Calculated properties

[DFT-r2SCAN] RhAgF6 [P21/c]: electron density of states mass = 7.5 m_e, effective density of conduction states at 300 K = 5.1e+20 per cm³, distance to the next conduction band of its spin = 0.00 eV, distance to the conduction bottom of the other spin = 2.05 eV, hole mass = 5.3 m_e, hole density of states mass = 3.4 m_e
[DFT-r2SCAN] KTbMo2O8 [Pbcn]: electron density of states mass = 3.5 m_e, effective density of conduction states at 300 K = 1.6e+20 per cm³, distance to the next conduction band = 0.00 eV, hole mass = 3.8 m_e, hole density of states mass = 7.6 m_e, effective density of valence states at 300 K = 5.3e+20 per cm³
[DFT-r2SCAN] scandium oxyfluoride [P41212]: electron density of states mass = 4.6 m_e, effective density of conduction states at 300 K = 2.5e+20 per cm³, distance to the next conduction band = 0.00 eV, hole mass = 4.0 m_e, hole density of states mass = 3.9 m_e, effective density of valence states at 300 K = 1.9e+20 per cm³
[DFT-r2SCAN] InLaOSe2 [Aem2]: electron density of states mass = 1.5 m_e, effective density of conduction states at 300 K = 4.6e+19 per cm³, distance to the next conduction band = 0.17 eV, hole mass = 1.3 m_e, hole density of states mass = 2.3 m_e, effective density of valence states at 300 K = 8.9e+19 per cm³